Ca2Zn2Al (space group Immm) was studied in LDA, where its volume equals 21.4 Å³/atom. Within r²SCAN+rVV10, tin(IV) sulfide (SnS2) (space group R-3m, no. 166) is found to have a highest zone-centre vibration of the computed cell of 345.1 cm⁻¹. Within PET-OMat-S (machine-learned potential), NaAlSnSe4 (space group I-4, no. 82) is found to have a formation energy of -0.75 eV/atom. Ga3AlBi3As (space group Pm) was studied in MACE-MPA-0 (machine-learned potential), where its volume equals 30.6 Å³/atom. Al5BN6 (space group P31m, no. 157) was studied in DD-RSH-CAM, where its calculated smallest direct gap equals 6.735 eV. ScSbO3 (space group R3m, no. 160) was studied in HSE06, where its formation energy equals -2.49 eV/atom. Within PET-MAD-S 1.6 (machine-learned potential), CaZn2P2 (space group P-3m1, no. 164) (+1.5% axial strain in the [11-20] direction) is found to have an energy relative to the unstrained cell of 1.683 meV/atom and a uniaxial stress, positive in tension of 1.869 GPa. Within PBEsol+DMFT, Zr2CoIr3In2 (space group C222, no. 21) (+1% biaxial strain parallel to (010)) is found to have a largest lasting moment of a d shell in the paramagnet of 0.544 μB, a largest instantaneous moment of a d shell of 1.507 μB and a mass enhancement of the quasiparticles of 1.516.